{"compound": "V3C2F", "space_group": "P-4m2", "system": "Sn substituting for V (4-fold site), 16.7% Sn", "method": "LDA", "density of electronic states g(E) within roughly 0.4 eV on either side of the Fermi level [states/eV per atom]": 0.794, "spin polarization around the Fermi energy [%]": 21.14, "total spin moment per cell [μ_B]": 2.664, "maximum spin magnetic moment on a single atom [μ_B]": 0.941}
{"compound": "MgGeFe4O8", "space_group": "F-43m, no. 216", "system": "neutral O-site vacancy (VO) (next to 3 Fe and 1 Mg), 28 atoms per supercell", "method": "PBEsol", "density of electronic states g(E) within roughly 0.4 eV on either side of the Fermi level [states/eV per atom]": 0.487, "spin polarization around the Fermi energy [%]": -49.11, "total spin moment per cell [μ_B]": 33.93, "maximum spin magnetic moment on a single atom [μ_B]": 3.585}